Calculated properties

According to DFT (r2SCAN), HoNiBi (F-43m) has a density of states within about 0.2 eV of the Fermi energy of 2.603 states/eV per atom, a Fermi velocity averaged over the Fermi surface of 0.765 10⁵ m/s, a spin polarization around the Fermi energy of -86.20 % and a largest atomic spin magnetic moment of 3.616 μB.

According to hybrid DFT (HSE06), a Ta₅Mo(110) slab (P4/mmm) (9.2 Å thick film) has a density of states within about 0.2 eV of the Fermi energy of 0.830 states/eV per atom.

At the DFT (PBEsol) level, Sc₂MnFeCGe₂ (Cm) shows a density of states within about 0.2 eV of the Fermi energy of 0.682 states/eV per atom, a spin polarization around the Fermi energy of -3.91 % and a largest atomic spin magnetic moment of 0.921 μB.

At the HISS level, a thin film exposing the (10-10) face of Hf₆Sb₂As (thickness: approx. 13 Å, indexing: ordered cell, substitution: Nb for outermost Hf) shows a density of states within about 0.2 eV of the Fermi energy of 0.545 states/eV per atom.

According to DFT-LDA, a Ni₇Cu₃(110) slab (C2/m) (10.1 Å thick film) has a density of states within about 0.2 eV of the Fermi energy of 1.476 states/eV per atom, a spin polarization around the Fermi energy of -65.78 % and a largest atomic spin magnetic moment of 0.642 μB.

According to SG4, a La₅Pt₂(001) slab (C2/c) (3.6 Å thick film) has a density of states within about 0.2 eV of the Fermi energy of 1.762 states/eV per atom.

At the DFT (r2SCAN) level, CaAu₂Al (R-3m) shows a density of states within about 0.2 eV of the Fermi energy of 0.421 states/eV per atom and a Fermi velocity averaged over the Fermi surface of 8.385 10⁵ m/s.

According to hybrid DFT (HSE06), a GdAgSi(10-10) slab (P-62m) (12.1 Å thick film) has a density of states within about 0.2 eV of the Fermi energy of 0.156 states/eV per atom, a spin polarization around the Fermi energy of 59.59 % and a largest atomic spin magnetic moment of 7.106 μB.

According to hybrid DFT (HSE06), a Pt₄Pd₃(010) slab (Immm) (7.8 Å thick film) has a density of states within about 0.2 eV of the Fermi energy of 1.069 states/eV per atom.

According to DFT (PBEsol), a NbWSi₂C₄(11-20) slab (P3m1) (4.7 Å thick film) has a density of states within about 0.2 eV of the Fermi energy of 0.263 states/eV per atom.

At the vdW-DF level, the (0001) surface of 9R Li (R-3m) (14.9 Å film) shows a density of states within about 0.2 eV of the Fermi energy of 0.508 states/eV per atom.

According to DFT (r2SCAN), a Ti₂Nb₂C₃N(11-20) slab (R-3m) (7.7 Å thick film) has a density of states within about 0.2 eV of the Fermi energy of 0.346 states/eV per atom.